[MACE-MPA-0 (machine-learned potential)] CoPd2Ni in Pmm2, (110) surface, 4.3 Å film: surface energy σ = 1.5 J m⁻²
[DFT (PBE)] In2GaAl2Sb5 in Imm2, (100) face, 4.5 Å film: VBM depth below vacuum = 5.0 eV
[PBE+D3(BJ)] Al4PAs2Sb in R3m, Te replacing Sb, 1 in 4 (remark: doubtful: it includes the strain energy of another functional's geometry): energy of substitution = 0.1 eV
[PBE+D3(BJ)] TaMoS3Te in P3m1, neutral Te vacancy, 24-atom cell (remark: doubtful): electronic density of states near the Fermi level (within about 0.4 eV) = 0.479 states/eV per atom
[hybrid DFT (HSE06)] PbHfS3 in Pnma: theoretical smallest direct gap = 2.311 eV
[HSE06@PBE] KNaNb2O6 in R3: theoretical band gap = 5.9 eV
[PBE+D3(BJ)] WMoSe4 in C2/m, 2D sheet, 1 layer: electron affinity χ = 3.7 eV
[rev-vdW-DF2] LiTi3Se6 in P-3m1, neutral Se vacancy (site 1 of 3), 30-atom cell: electronic density of states near the Fermi level (within about 0.4 eV) = 0.528 states/eV per atom